{"compound": "bulk BP (F-43m) in which C substitutes for 3.12% of the B (N_C = 1.3×10²¹ cm⁻³)", "system": "periodic dopants in the neutral charge state, lattice vectors of the r2SCAN-relaxed undoped host, spin-orbit effects omitted", "method": "LAK on r²SCAN geometries", "remark": "the same calculation in HSE06 missed its lab check; the mass is rough, as the band is strongly mixed", "electron Drude effective mass [m₀]": 0.440, "ω_p (unscreened) [eV]": 2.05}
{"compound": "HfS2 (P-3m1) with Cl on 2.08% of the S sites (6.2×10²⁰ cm⁻³)", "system": "bulk layered crystal, periodic array of neutral dopants, at the undoped r2SCAN+rVV10 lattice, no spin-orbit coupling", "method": "r²SCAN on r²SCAN+rVV10 geometries", "remark": "the same calculation in HSE06 missed its lab check", "electron Drude effective mass [m₀]": 0.729, "ω_p (unscreened) [eV]": 1.08}
{"compound": "MgZnO2 (Pmc21) with H on 6.25% of the O sites (2.6×10²¹ cm⁻³)", "system": "ordered alloy, periodic array of neutral dopants, site beside 2 Mg and 2 Zn, at the undoped r2SCAN lattice, site symmetry m, no spin-orbit coupling", "method": "TASK on r²SCAN geometries", "remark": "the same calculation in HSE06 missed its lab check; another form is close in energy, and other methods may prefer it", "electron Drude effective mass [m₀]": 0.707, "ω_p (unscreened) [eV]": 2.27}
{"compound": "H-doped Zn2SnO4 (P4122) with 1.56% of the O sites substituted (7.7×10²⁰ cm⁻³)", "system": "neutral dopants in a periodic supercell, site with 3 Zn and 1 Sn neighbours, lattice fixed at the undoped host's r2SCAN values, site symmetry 1, without spin-orbit coupling", "method": "TASK on r²SCAN geometries", "remark": "the same calculation in HSE06 missed its lab check", "electron Drude effective mass [m₀]": 0.523, "ω_p (unscreened) [eV]": 1.43}
{"compound": "diamond:Sb (Fd-3m host, 3.12% Sb occupancy of the C sites, 5.5×10²¹ dopants per cm³)", "system": "periodic dopants in the neutral charge state, lattice vectors of the r2SCAN-relaxed undoped host, spin-orbit effects omitted", "method": "HSE06 on r²SCAN geometries", "remark": "this method missed its lab check", "electron Drude effective mass [m₀]": 0.504, "ω_p (unscreened) [eV]": 3.89}
{"compound": "cubic BN (F-43m) with O on 3.12% of the N sites (2.7×10²¹ cm⁻³)", "system": "periodic array of neutral dopants, at the undoped r2SCAN lattice, no spin-orbit coupling", "method": "TASK on r²SCAN geometries", "remark": "the same calculation in HSE06 missed its lab check; the mass is rough, as the band is strongly mixed", "electron Drude effective mass [m₀]": 0.432, "ω_p (unscreened) [eV]": 2.91}
{"compound": "2H-MoS2 (space group P63/mmc) with Re replacing 3.12% of the Mo atoms (5.8×10²⁰ cm⁻³)", "system": "layered bulk, neutral dopants in a periodic supercell, undoped r2SCAN+rVV10 lattice parameters, without SOC", "method": "LAK on r²SCAN+rVV10 geometries", "remark": "the same calculation in HSE06 missed its lab check; the mass is rough, as the band is strongly mixed; the sampled k-points may miss some valleys", "electron Drude effective mass [m₀]": 0.759, "ω_p (unscreened) [eV]": 1.02}
{"compound": "rutile GeO2 (P42/mnm) doped with H on 2.08% of the O sites (1.5×10²¹ cm⁻³)", "system": "periodic dopants in the neutral charge state, lattice vectors of the r2SCAN-relaxed undoped host, spin-orbit effects omitted", "method": "LAK on r²SCAN geometries", "remark": "the same calculation in HSE06 missed its lab check; the mass is rough, as the band is strongly mixed", "electron Drude effective mass [m₀]": 0.828, "ω_p (unscreened) [eV]": 1.58}